Simulation summary

Task: estimate the HSE06 on r2SCAN geometries result for an O atom (bonded to 2 In and 2 Zn; 3.02 Å from the defect) at an O vacancy (charge +2; the missing O was bonded to 1 Ga and 2 Zn; nearest metals Zn at 2.1 Å, Zn at 3.1 Å, Zn at 3.3 Å, Zn at 3.4 Å and In at 3.4 Å) in a-InGaZnO₄ (low density, 5.24 g/cc) (remark: such values missed their lab check; a learned potential made the glass; includes a lasting rearrangement of the glass; the sign means little, as η is near 1).
Answer: oxygen-17 quadrupolar coupling C_Q 2.55 MHz